1. TbNiGe2 in Cmcm, (001) surface, no spin: GGA-PBEsol specific surface energy 1.19 J m-2
2. Cu7MgSb8F48 in Fm-3m: r²SCAN cell volume per atom 16.3 Å3/atom
3. iron cobalt germanide Fe14CoGe in Cmmm: r²SCAN equilibrium crystal shape (ECS) elongation 1.007, flatness of the minimum-surface-energy crystal shape 1.04, Wulff-averaged surface energy 2.41 J m-2, E_form (5 nm NP) 0.168 eV atom⁻¹, particle sphericity from the Wulff construction 0.97
4. samarium beryllium gallium oxide Sm2BeGa2O7 in P-421m, (1 0 1) surface plane: r²SCAN (remark: 4f levels left out) ionisation energy 6.16 eV
5. Sr-Au compound SrAu3 in Pnma: r2SCAN+rVV10 cell volume per atom 22.5 Å3/atom
6. Ca2GeO4 (dicalcium germanate) in Pbam: r2SCAN+rVV10 DOS effective mass of electrons mde 0.42 m_e, m*_DOS,h 2.49 m_e, closest approach in energy of the next band to the lowest conduction band in the vicinity of the CBM 1.25 eV, lightest principal electron mass 0.32 m_e, electron effective mass in the heaviest direction 0.55 m_e, energy separation between the CBM and the opposite-spin conduction band edge 0.00 eV
7. Cs16Hg7ZnI8Br24 in Cm: HSEsol cell volume per atom 42.4 Å3/atom
8. Y-Th compound YTh3 in C2/m: r²SCAN magnetic moment 0.00 μ_B/atom
9. tantalum vanadium silicide Ta3V7Si6 in P-62m: r²SCAN formation energy -0.62 eV atom⁻¹
10. HgSb2 in I4122: r2SCAN+rVV10 formation energy 0.07 eV atom⁻¹
11. Zr3ON in R-3: r²SCAN (remark: 56% if the elements aren't told apart) dominant facet family's share of the equilibrium crystal shape (ECS) area 35 %
12. NaCu6In6 in Immm, (010) surface: the study of adsorption in HSE06+D4 (starting from r2SCAN's structures) adsorption energy ΔE_H calculated with HSE06+D4 -0.24 eV
13. SrSiO3 (strontium metasilicate) in P-1: G0W0 from r2SCAN (with r2SCAN's spin-orbit coupling added) calculated min. direct gap (G0W0, incl. SOC) 7.63 eV, calculated ΔEg (direct minus fundamental, SOC-corrected G0W0) 0.00 eV
14. potassium manganese telluride K6MnTe4 in P63mc: r2SCAN+rVV10 formation energy -1.16 eV atom⁻¹
15. ordered HgTe0.5S0.5 in Pna21, (3 2 0) surface plane: r2SCAN+rVV10 ionisation energy 5.39 eV
16. Hg2Ru2O7 in Fd-3m: r2SCAN+rVV10 largest local moment 1.29 μ_B, saturation magnetisation μ_0M_s 0.00 T, lowest energy among non-FM spin configurations, referenced to FM -121 meV per magnetic atom